Calculated properties

Cu3Ir18Ta19 in #129 was studied in r2SCAN, where its formation energy equals -0.6 eV atom⁻¹.
CoNi5LiO8 in #71 was studied in r2SCAN+U, where its formation energy equals -1.3 eV atom⁻¹.
Within optB86b-vdW, Ge2Sb2S5 in #164 is found to have a formation energy of -0.2 eV atom⁻¹.
MoScAgO5 in #64 was studied in r2SCAN+rVV10, where its formation energy equals -2.3 eV atom⁻¹.
Within r2SCAN+rVV10, AlScP2 in #141 is found to have a formation energy of -1.0 eV atom⁻¹.
Within r2SCAN, GaWSi in #180 is found to have a formation energy of -0.1 eV atom⁻¹.
CuPtMo2S6 in P-3m1 was studied in r2SCAN+rVV10, where its formation energy equals -0.7 eV atom⁻¹.
Within r2SCAN, Nb5Fe3 in R-3m is found to have a formation energy of 0.2 eV atom⁻¹.
Tl5Si2 in #164 (spin polarisation off) was studied in r2SCAN, where its formation energy equals 0.0 eV atom⁻¹.
Within r2SCAN, Hf2PdO5 in #2 (spin polarisation off) is found to have a formation energy of -2.8 eV atom⁻¹.
Within r2SCAN, InZnSc in #216 is found to have a formation energy of -0.4 eV atom⁻¹.
Rh2Si2Se in #164 was studied in r2SCAN+rVV10, where its formation energy equals -0.5 eV atom⁻¹.
Within r2SCAN+rVV10, MgGeAs2 in P3m1 is found to have a formation energy of -0.1 eV atom⁻¹.
Within r2SCAN+U, TcMo2O8 in #12 is found to have a formation energy of -1.8 eV atom⁻¹.
ScCoMgCu4Cs4F24 in #10 was studied in r2SCAN+U, where its formation energy equals -2.5 eV atom⁻¹.
Within r2SCAN+rVV10, HfSi2N4 in #62 is found to have a formation energy of -1.5 eV atom⁻¹.